Simulation summary

orthorhombic AgHgLiTaTe4 (space group P222) by DFT-r2SCAN -> formation energy -0.3 eV/atom
trigonal In2Pb2Po2S3 (space group P-3m1) by rVV10 -> volume 29 Å³/atom